Calculated properties

Q: What does DFT-PBEsol give for the (010) surface plane of PbSnS2 [Amm2, no. 38] (film thickness 4.1 Å)?
A: The E_vac − E_CBM is 3.64 eV.

Task: estimate the SCAN result for the (11-20) surface of ScAlN2 [R-3m] (6.1 Å film).
Answer: E_vac − E_CBM 2.55 eV

Task: estimate the HSE06@PBE result for the (100) surface plane of ordered In0.5Ga0.5P [Pmn2_1, no. 31] (film thickness 6.1 Å).
Answer: E_vac − E_CBM 4.12 eV

Task: estimate the DFT-PBE result for the (010) surface of Ga2Al3As3Sb2 [Cm] (4.2 Å film).
Answer: E_vac − E_CBM 3.72 eV